Simulation summary

crystal & symmetry & method & result \\
\hline
monoclinic Rb$_{3}$LiNp$_{2}$Se$_{6}$ & #12 & r2SCAN+rVV10 & 4p orbital population per Rb atom (occupied states) 6.0; Rb 4p-band center vs. VBM (occupied states) -10.55 eV; 6d orbital population per Np atom (occupied states) 2.3; 5f orbital population per Np atom (occupied states) 3.9; Np 5f-band center vs. VBM (occupied states) -0.65 eV; 4p orbital population per Se atom (occupied states) 4.7 \\
monoclinic Ba$_{2}$AgCo$_{3}$F$_{12}$ & #12 & r2SCAN+U & 4d orbital population per Ag atom (occupied states) 10; Ag 4d-band center vs. VBM (occupied states) -0.62 eV; 5p orbital population per Ba atom (occupied states) 5.9; Ba 5p-band center vs. VBM (occupied states) -11.19 eV; 3d orbital population per Co atom (occupied states) 7.0; Co 3d-band center vs. VBM (occupied states) -3.35 eV \\
orthorhombic RbIO$_{2}$Cl$_{2}$ & #63 & r2SCAN+rVV10 & 4p orbital population per Rb atom (occupied states) 6.0; Rb 4p-band center vs. VBM (occupied states) -8.30 eV; 5p orbital population per I atom (occupied states) 2.4; I 5p-band center vs. VBM (occupied states) -4.54 eV; 3p orbital population per Cl atom (occupied states) 5.5; Cl 3p-band center vs. VBM (occupied states) -0.74 eV \\
monoclinic NaBiSn$_{2}$Br$_{8}$ & #10 & r2SCAN+rVV10 & 6s orbital population per Bi atom (occupied states) 2.0; Bi 6s-band center vs. VBM (occupied states) -10.37 eV; 6p orbital population per Bi atom (occupied states) 2.0; 5s orbital population per Sn atom (occupied states) 1.9; Sn 5s-band center vs. VBM (occupied states) -5.18 eV; 5p orbital population per Sn atom (occupied states) 1.4 \\
apatite-type Ba$_{5}$Mn$_{3}$O$_{12}$F & - & r2SCAN+U & 2p orbital population per F atom (occupied states) 5.8; F 2p-band center vs. VBM (occupied states) -3.17 eV \\
orthorhombic SrPbTi$_{2}$O$_{6}$ & #38 & r²SCAN & 2p orbital population per O atom (occupied states) 5.0; O 2p-band center vs. VBM (occupied states) -2.76 eV \\
monoclinic C$_{14}$H$_{20}$Br$_{3}$IN$_{2}$ & #15 & r2SCAN+rVV10 & 5p orbital population per I atom (occupied states) 4.8; I 5p-band center vs. VBM (occupied states) -1.37 eV; 4p orbital population per Br atom (occupied states) 5.5; Br 4p-band center vs. VBM (occupied states) -0.98 eV \\
monoclinic Fr$_{3}$TlO$_{2}$ & #11 & r2SCAN+rVV10 & 6s orbital population per Tl atom (occupied states) 1.6; Tl 6s-band center vs. VBM (occupied states) -4.61 eV; 6p orbital population per Tl atom (occupied states) 1.2; Tl 6p-band center vs. VBM (occupied states) -1.66 eV; 2p orbital population per O atom (occupied states) 5.2; O 2p-band center vs. VBM (occupied states) -1.04 eV \\
trigonal Ni$_{2}$IrZn$_{3}$ & #164 & r²SCAN & 3d orbital population per Ni atom (occupied states) 9.1; normalized first moment of the occupied Ni 3d projected density of states about E$_{F}$ -1.69 eV; 5d orbital population per Ir atom (occupied states) 8.6; normalized first moment of the occupied Ir 5d projected density of states about E$_{F}$ -2.65 eV; 3d orbital population per Zn atom (occupied states) 10; normalized first moment of the occupied Zn 3d projected density of states about E$_{F}$ -7.27 eV \\
PrPd2Ge & Pnma & r²SCAN & 4p orbital population per Ge atom (occupied states) 2.9; normalized first moment of the occupied Ge 4p projected density of states about E$_{F}$ -3.27 eV \\
tetragonal BaMg$_{2}$Zr$_{2}$O$_{7}$ & #139 & r²SCAN & 5p orbital population per Ba atom (occupied states) 5.9; Ba 5p-band center vs. VBM (occupied states) -11.18 eV; 4d orbital population per Zr atom (occupied states) 1.8; Zr 4d-band center vs. VBM (occupied states) -3.23 eV; 2p orbital population per O atom (occupied states) 5.2; O 2p-band center vs. VBM (occupied states) -2.20 eV \\
orthorhombic Sc$_{3}$WO$_{7}$ & #20 & r2SCAN+U & 3d orbital population per Sc atom (occupied states) 1.1; Sc 3d-band center vs. VBM (occupied states) -3.98 eV; 5d orbital population per W atom (occupied states) 3.2; W 5d-band center vs. VBM (occupied states) -5.18 eV; 2p orbital population per O atom (occupied states) 5.0; O 2p-band center vs. VBM (occupied states) -3.82 eV \\
monoclinic BaBiAs & #11 & r2SCAN+rVV10 & 4s orbital population per As atom (occupied states) 1.8; normalized first moment of the occupied As 4s projected density of states about E$_{F}$ -10.48 eV; 4p orbital population per As atom (occupied states) 4.0; normalized first moment of the occupied As 4p projected density of states about E$_{F}$ -2.58 eV \\
cubic Ca$_{6}$Sn$_{2}$NH & #225 & r²SCAN & 1s orbital population per H atom (occupied states) 1.7; H 1s-band center vs. VBM (occupied states) -5.05 eV \\
tetragonal Ni$_{6}$InSi & #123 & r²SCAN & 3d orbital population per Ni atom (occupied states) 8.9; normalized first moment of the occupied Ni 3d projected density of states about E$_{F}$ -1.94 eV; 5s orbital population per In atom (occupied states) 1.3; normalized first moment of the occupied In 5s projected density of states about E$_{F}$ -6.67 eV; 5p orbital population per In atom (occupied states) 2.4; normalized first moment of the occupied In 5p projected density of states about E$_{F}$ -4.10 eV \\
monoclinic KCeCl$_{5}$ & #15 & r2SCAN+rVV10 & 3p orbital population per K atom (occupied states) 6.0; K 3p-band center vs. VBM (occupied states) -11.32 eV; 5d orbital population per Ce atom (occupied states) 2.0; 4f orbital population per Ce atom (occupied states) 1.0; Ce 4f-band center vs. VBM (occupied states) -0.76 eV; 3p orbital population per Cl atom (occupied states) 5.4 \\